Calculated properties

P63/mmc BN(0001) on R-3m YOF(0001) | r²SCAN+rVV10 with HSE06 band edges | valence offset (film less substrate) 0.888 eV | conduction offset (film less substrate) -0.254 eV
cubic InAs (110)/tetragonal BaZrN2 (001) | r²SCAN+rVV10 with HSE06 band edges | valence offset (film less substrate) 0.215 eV | conduction offset (film less substrate) -1.48 eV
GaSe (0001) (P-6m2)/cubic AgI (110) | r²SCAN+rVV10 with HSE06 band edges | valence offset (film less substrate) 0.821 eV | conduction offset (film less substrate) 0.326 eV
cubic LiCl (100)/cubic BaSe (100) | r²SCAN+rVV10 with HSE06 band edges | valence offset (film less substrate) -2.31 eV | conduction offset (film less substrate) 2.92 eV
P3221 SiO2(10-10) on P42/mbc SeO2(100) | r²SCAN+rVV10 with HSE06 band edges | valence offset (film less substrate) -2.13 eV | conduction offset (film less substrate) 0.714 eV
cubic KMgF3 (100)/tetragonal AlGaAs2 (100) [zincblende (110)], coincidence cell 4 | r²SCAN+rVV10 with HSE06 band edges | valence offset (film less substrate) -4.98 eV | conduction offset (film less substrate) 3.07 eV
Fm-3m NaCl(100) on R-3m NaInS2(10-14) | r²SCAN+rVV10 with HSE06 band edges | valence offset (film less substrate) -1.95 eV | conduction offset (film less substrate) 1.93 eV
cubic Mg3NF3 (100)/InSe (0001) (P63/mmc) | r²SCAN+rVV10 with HSE06 band edges | valence offset (film less substrate) -0.383 eV | conduction offset (film less substrate) 3.98 eV
cubic AgBr (111)/hexagonal CdS (10-10) | r²SCAN+rVV10 with HSE06 band edges | valence offset (film less substrate) 0.156 eV | conduction offset (film less substrate) -0.0911 eV
cubic GaSb (100)/hexagonal SrCuAs (10-10) | r²SCAN+rVV10 with HSE06 band edges | valence offset (film less substrate) -0.0646 eV | conduction offset (film less substrate) 0.0253 eV
cubic RbCl (100)/tetragonal Ca4Sb2O (001) | r²SCAN+rVV10 with HSE06 band edges | valence offset (film less substrate) -4.79 eV | conduction offset (film less substrate) 0.133 eV
cubic Na2Te (111)/orthorhombic CsS (010) | r²SCAN+rVV10 with HSE06 band edges | valence offset (film less substrate) -0.303 eV | conduction offset (film less substrate) -0.287 eV